DFT results

crystal & case & method & remark & ⁷¹Ga C_Q [MHz] & quadrupolar asymmetry parameter ηQ \\
\hline
amorphous gallium zinc oxide with an atomic Ga:Zn ratio of 5:1 & Ga atom (bonded to 5 O; 3.58 Å from the defect) at an O vacancy (charge 0; the missing O was bonded to 3 Ga; nearest metals Ga at 1.5 Å, Ga at 1.6 Å, Ga at 2.1 Å, Ga at 3.6 Å and Ga at 3.7 Å) & DFT (r2SCAN) & such values missed their lab check; a learned potential made the glass & -22.0 & 0.30 \\